Computed values

Within r²SCAN, Y3ScAl8 in P3m1 is found to have an elastic constant (C11) of 182 GPa, an elastic constant (C12) of 36.9 GPa, an elastic constant (C13) of 48.2 GPa, an elastic constant (C33) of 151 GPa, an elastic constant (C44) of 70.2 GPa and an elastic constant (C14) of -1.0 GPa. GdOs2CP in Cmcm was studied in r²SCAN, where its elastic constant (C11) equals 292 GPa, its elastic constant (C12) equals 165 GPa, its elastic constant (C13) equals 153 GPa, its elastic constant (C22) equals 433 GPa, its elastic constant (C23) equals 153 GPa and its elastic constant (C33) equals 394 GPa.